Formula & Case & Method & Remark & Segregation energy from the same sort of site in bulk RuAl (negative if bound) (most stable site) [eV] \\
\hline
Mg_Ru substitution at the Σ3 (111)[1-10] STGB in CsCl-type RuAl & number of solute atoms per unit GB area = 1.62 nm⁻² & r2SCAN meta-GGA & not checked against measurements & -0.09 \\